{"compound": "vitreous Zn₂SiO₄", "system": "reaction Si-O + HF → Si-F + H-O of one molecule with one Si-O bond, one site chosen for a low-lying TS, bond length 1.64 Å, attacked Si neighbors: 4 O, leaving O neighbors: 1 Si + 2 Zn, angles to the bond: 108°, 125°", "method": "transition-state theory on r2SCAN+rVV10", "remark": "not checked against measurements; a learned potential made the glass; other bonds change too; may be several orders of magnitude too high; the search is unsure in glasses with a metal; rough, as the saddle's unstable mode wasn't resolved; includes a lasting rearrangement of the glass; a higher saddle may lie on the way; no tunnelling or back reaction", "log10 of the rate per bond in s⁻¹ (in equilibrium with the gas at 1 bar, 25 °C)": 2.0}
{"compound": "vitreous Sc₂O₃", "system": "reaction Sc-O + H2O → Sc-OH + H-O of one molecule with one Sc-O bond, at one representative 2.31 Å Sc–O bond, attacked Sc coordinated by 7 O, leaving O by 4 Sc at 90°, 100° and 132° to that bond", "method": "transition-state theory on r2SCAN+rVV10", "remark": "not checked against measurements; a learned potential made the glass; other bonds change too; the search is unsure in glasses with a metal; rough, as the saddle's unstable mode wasn't resolved; a higher saddle may lie on the way; no tunnelling or back reaction", "log10 of the rate per bond in s⁻¹ (in equilibrium with the gas at 1 bar, 400 °C)": -8.4, "log10 of the rate per bond in s⁻¹ (in equilibrium with the gas at 1 bar, 900 °C)": -3.0}
{"compound": "vitreous Hf₂Si₂O₅N₂", "system": "reaction Si-N + NH3 → Si-NH2 + H-N of one molecule with one Si-N bond, one site chosen for a low TS energy: bond length 1.78 Å, Si under attack bound to 2 O and 2 N, departing N bound to 1 Si and 3 Hf at 98°, 112° and 136° from the bond", "method": "transition-state theory on r2SCAN+rVV10", "remark": "not checked against measurements; a learned potential made the glass; other bonds change too; may be several orders of magnitude too high; the search is unsure in glasses with a metal; the highest of 2 saddles; rough, as the saddle's unstable mode wasn't resolved; a higher saddle may lie on the way; no tunnelling or back reaction", "log10 of the rate per bond in s⁻¹ (in equilibrium with the gas at 1 bar, 25 °C)": 5.4}
{"compound": "vitreous MgAl₂O₄", "system": "reaction Mg-O + H2O → Mg-OH + H-O of one molecule with one Mg-O bond, at one 2.14 Å bond picked for a low product, with the attacked Mg bonded to 5 O, and the leaving O to 2 Al and 2 Mg at angles of 106°, 116° and 130° to the bond", "method": "transition-state theory on r2SCAN+rVV10", "remark": "not checked against measurements; a learned potential made the glass; other bonds change too; may be several orders of magnitude too high; the search is unsure in glasses with a metal; includes a lasting rearrangement of the glass; no tunnelling or back reaction", "log10 of the rate per bond in s⁻¹ (in equilibrium with the gas at 1 bar, 25 °C)": 2.6}
{"compound": "silicon (amorphous, hydrogenated, 10 at.% H, cell formula H₁₂Si₁₀₈)", "system": "reaction Si-Si + NH3 → Si-NH2 + H-Si of one molecule with one Si-Si bond, cleaving one typical 2.37 Å bond, attacked Si 4-fold and leaving Si 4-fold coordinated by Si, angles to the bond at the leaving atom 90°, 96° and 116°", "method": "transition-state theory on r2SCAN+rVV10", "remark": "not checked against measurements; a learned potential made the glass; other bonds change too; some cells of the glass have a lower form; may be several orders of magnitude too high; the highest of 2 saddles; no tunnelling or back reaction", "log10 of the rate per bond in s⁻¹ (in equilibrium with the gas at 1 bar, 25 °C)": -43.8}
{"compound": "vitreous MgSiO₃", "system": "reaction Si-O + HF → Si-F + H-O of one molecule with one Si-O bond, one site chosen for a low-lying TS, bond length 1.59 Å, attacked Si neighbors: 4 O, leaving O neighbors: 1 Si + 2 Mg, angles to the bond: 90°, 135°", "method": "transition-state theory on r2SCAN+rVV10", "remark": "not checked against measurements; a learned potential made the glass; other bonds change too; the search is unsure in glasses with a metal; the highest of 2 saddles; the attacked bond doesn't fully break; counted from a lower form of the glass; no tunnelling or back reaction", "log10 of the rate per bond in s⁻¹ (in equilibrium with the gas at 1 bar, 400 °C)": 6.3, "log10 of the rate per bond in s⁻¹ (in equilibrium with the gas at 1 bar, 900 °C)": 6.3}
{"compound": "vitreous Y₂Si₂O₇", "system": "reaction Si-O + H2O → Si-OH + H-O of one molecule with one Si-O bond, one site chosen for a low-lying TS, bond length 1.62 Å, attacked Si neighbors: 4 O, leaving O neighbors: 1 Si + 2 Y, angles to the bond: 94°, 126°", "method": "transition-state theory on r2SCAN+rVV10", "remark": "not checked against measurements; a learned potential made the glass; other bonds change too; may be several orders of magnitude too high; the search is unsure in glasses with a metal; the attacked bond doesn't fully break; no tunnelling or back reaction", "log10 of the rate per bond in s⁻¹ (in equilibrium with the gas at 1 bar, 25 °C)": -9.9}
{"compound": "vitreous Si₄O₅N₂", "system": "reaction Si-O + NH3 → Si-NH2 + H-O of one molecule with one Si-O bond, at one 1.67 Å bond selected for low transition-state and product energies, attacked Si coordinated by 3 O and 1 N, leaving O by 2 Si, Si–O–Si angle 91°", "method": "transition-state theory on r2SCAN+rVV10", "remark": "not checked against measurements; a learned potential made the glass; other bonds change too; may be several orders of magnitude too high; the highest of 2 saddles; no tunnelling or back reaction", "log10 of the rate per bond in s⁻¹ (in equilibrium with the gas at 1 bar, 25 °C)": -1.1}
{"compound": "vitreous HfAl₂O₅", "system": "reaction Al-O + H2O → Al-OH + H-O of one molecule with one Al-O bond, reaction at Al in 4-fold O coordination, cleaving a representative 1.75 Å bond to O that is linked to 1 Al and 2 Hf at 96° and 126° to the cleaved bond", "method": "transition-state theory on r2SCAN+rVV10", "remark": "not checked against measurements; a learned potential made the glass; other bonds change too; may be several orders of magnitude too high; the search is unsure in glasses with a metal; the attacked bond doesn't fully break; includes a lasting rearrangement of the glass; no tunnelling or back reaction", "log10 of the rate per bond in s⁻¹ (in equilibrium with the gas at 1 bar, 25 °C)": -17.4}
{"compound": "SiN:H (amorphous, H content 20 at.%, model Si₄₄N₆₂H₂₆)", "system": "reaction Si-N + CH3OH → Si-OCH3 + H-N of one molecule with one Si-N bond, single representative site, r(Si–N) = 1.76 Å, 4 N on the attacked Si, 1 H + 2 Si on the leaving N, angles to the bond 103°/121°", "method": "transition-state theory on r2SCAN+rVV10", "remark": "not checked against measurements; the glass is a bond-switching model; other bonds change too; the attacked bond doesn't fully break; no tunnelling or back reaction", "log10 of the rate per bond in s⁻¹ (in equilibrium with the gas at 1 bar, 400 °C)": -16.7, "log10 of the rate per bond in s⁻¹ (in equilibrium with the gas at 1 bar, 900 °C)": -8.4}
{"compound": "amorphous SiCN:H dielectric whose H atomic fraction is 39% (represented by Si₃₆N₂₂C₂₈H₅₄)", "system": "reaction Si-N + HBr → Si-Br + H-N of one molecule with one Si-N bond, one site chosen for a low-lying TS, bond length 1.76 Å, attacked Si neighbors: 1 H + 1 N + 2 C, leaving N neighbors: 3 Si, angles to the bond: 112°, 128°", "method": "transition-state theory on r2SCAN+rVV10", "remark": "not checked against measurements; the glass is a bond-switching model; rough, as the saddle's unstable mode wasn't resolved; a higher saddle may lie on the way; no tunnelling or back reaction", "log10 of the rate per bond in s⁻¹ (in equilibrium with the gas at 1 bar, 400 °C)": 2.3, "log10 of the rate per bond in s⁻¹ (in equilibrium with the gas at 1 bar, 900 °C)": 3.5}
{"compound": "vitreous HfO₂", "system": "reaction Hf-O + H2O → Hf-OH + H-O of one molecule with one Hf-O bond, at one representative 2.2 Å Hf–O bond, attacked Hf coordinated by 6 O, leaving O by 4 Hf at 99°, 102° and 105° to that bond", "method": "transition-state theory on r2SCAN+rVV10", "remark": "not checked against measurements; a learned potential made the glass; other bonds change too; may be several orders of magnitude too high; the search is unsure in glasses with a metal; rough, as the saddle's unstable mode wasn't resolved; the attacked bond doesn't fully break; a higher saddle may lie on the way; no tunnelling or back reaction", "log10 of the rate per bond in s⁻¹ (in equilibrium with the gas at 1 bar, 25 °C)": -37.1}
{"compound": "vitreous CaMgSi₂O₆", "system": "reaction Mg-O + H2O → Mg-OH + H-O of one molecule with one Mg-O bond, at one 1.97 Å bond picked as typical, with the attacked Mg bonded to 6 O, and the leaving O to 1 Si, 1 Mg and 1 Ca at angles of 101° and 129° to the bond", "method": "transition-state theory on r2SCAN+rVV10", "remark": "not checked against measurements; a learned potential made the glass; other bonds change too; may be several orders of magnitude too high; the search is unsure in glasses with a metal; the attacked bond doesn't fully break; no tunnelling or back reaction", "log10 of the rate per bond in s⁻¹ (in equilibrium with the gas at 1 bar, 25 °C)": -9.0}
{"compound": "BPSG with an atomic ratio B:P:Si = 3:2:14 (modeled as Si₂₈B₆P₄O₇₅)", "system": "reaction P-O + NH3 → P-NH2 + H-O of one molecule with one P-O bond, at one 1.58 Å bond picked for a low transition state and for a low product, with the attacked P bonded to 4 O, and the leaving O to 1 P and 1 Si at an angle of 122° to the bond", "method": "transition-state theory on r2SCAN+rVV10", "remark": "not checked against measurements; the glass is a bond-switching model; other bonds change too; may be several orders of magnitude too high; no tunnelling or back reaction", "log10 of the rate per bond in s⁻¹ (in equilibrium with the gas at 1 bar, 25 °C)": -18.8}
{"compound": "phosphosilicate glass (P/Si molar ratio 0.125, simulated as Si₃₂P₄O₇₄)", "system": "reaction Si-O + H2O → Si-OH + H-O of one molecule with one Si-O bond, scission of a representative 1.62 Å bond, with 4 O around the attacked silicon and 2 Si subtending 137° at the leaving oxygen", "method": "transition-state theory on r2SCAN+rVV10", "remark": "not checked against measurements; the glass is a bond-switching model; includes a lasting rearrangement of the glass; no tunnelling or back reaction", "log10 of the rate per bond in s⁻¹ (in equilibrium with the gas at 1 bar, 400 °C)": -5.2, "log10 of the rate per bond in s⁻¹ (in equilibrium with the gas at 1 bar, 900 °C)": -0.8}